{"compound": "rhombohedral CaGa2SnO6", "space_group": "R3", "method": "DFT-r2SCAN", "CBM effective mass [m0]": 0.28}
{"compound": "orthorhombic Ag2PdBr4", "space_group": "Cmce", "method": "r²SCAN+rVV10", "CBM effective mass [m0]": 2.00}